{"formula": "Co(cyclo[C(CHCH3)CHCHCHCH])(EtCp) adsorbed on Al/Co-terminated CoAl(110)", "xc": "rev-vdW-DF2", "smallest bond length between Co of the adsorbate and Al of the surface [angstrom]": 2.40, "minimum Co-Co bond length between adsorbate and surface [angstrom]": 2.72, "smallest bond length between C of the adsorbate and Co of the surface [angstrom]": 1.97, "smallest bond length between C of the adsorbate and Al of the surface [angstrom]": 2.19, "smallest bond length between H of the adsorbate and Co of the surface [angstrom]": 1.60, "longest C-C bond length in the adsorbate [angstrom]": 1.54}